Simulation summary

a-InGaZnO4 (6.9 OH/nm²), surface O atom (bonded to Ga, and to Si of the adsorbate; 0.4 Å above the adsorbate-free surface's top heavy atom) beside the adsorbed product of the step O-H* + SiMe3(NMe2) → O-SiMe3* + HNMe2, 0.86 nm⁻² coverage by PBEsol ΔSCF on r²SCAN+rVV10 geometries (remark: its lab check passed, but had no case like this; one small patch, and a learned potential made the glass; the surface is metastable, as it has a lower form; the product may have lower forms) => EB(O 1s) (adsorbate-free surface E_vac = 0, calibrated to one experimental line) 535.53 eV, O 1s relative binding energy (substrate line set to zero) 0.89 eV